When gallium americium oxide (GaAm₃O₆) (Cmc2₁, No. 36) is calculated with r2SCAN, the electron DOS effective mass is 21 m_0, the 300 K effective density of conduction-band states N_C is 2.3e+21 cm^-3, the energy difference from the first conduction band to the next with the same spin is 0.00 eV, the energy separation to the opposite-spin conduction band minimum is 1.27 eV, the hole eff. mass is 3.5 m_0 and the density of states effective mass of holes is 2.1 m_0.
When strontium iron iodide (SrFe₂I₈) (C2/m, No. 12) is calculated with r²SCAN+U+rVV10, the electron DOS effective mass is 7.2 m_0, the 300 K effective density of conduction-band states N_C is 4.9e+20 cm^-3, the energy difference from the first conduction band to the next with the same spin is 0.01 eV, the hole eff. mass is 3.2 m_0, the density of states effective mass of holes is 3.7 m_0 and the 300 K effective density of valence-band states N_V is 1.8e+20 cm^-3.